First-principles data

1. bare TiC(100), reaction Hf(NMe2)4 → Hf(NMe2)3* + NMe2* (Hf(NMe2)4 = tetrakis(dimethylamido)hafnium), 1.21 nm² cell: r2SCAN+rVV10 (remark: crowded by its periodic images) transition-state Bader charge of the reacting Ti atom 1.83 e, transition-state Bader charge of the reacting C atom -2.00 e, transition-state Bader charge of the reacting Hf atom 2.29 e, transition-state Bader charge of the reacting N atom -1.03 e
2. bare TiN(100), reaction Ru(chd)(CO)3 → Ru(chd)(CO)2* + CO* (Ru(chd)(CO)3 = tricarbonyl(1,3-cyclohexadiene)ruthenium) at a full inhibitor layer of ethanol (bound by EtOH → C2H5O* + ½ H2; 6.7 per nm²), less one molecule per cell,, 1.78 nm² cell: r2SCAN+rVV10 (remark: an unconfirmed saddle) transition-state Bader charge of the reacting Ti atom 1.89 e, transition-state Bader charge of the reacting Ru atom 0.76 e, transition-state Bader charge of the reacting C atom 0.86 e
3. clean C54-TiSi2(001), reaction C4H9S* + H2 → BuSH + H* at a full inhibitor layer of butanethiol (bound by BuSH → C4H9S* + H*; 5.1 per nm²), 1.57 nm² cell: r2SCAN+rVV10 (remark: the slab has a lower form) transition-state Bader charge of the reacting Ti atom 1.39 e, transition-state Bader charge of the reacting Si atom -0.45 e, transition-state Bader charge of the reacting S atom -0.47 e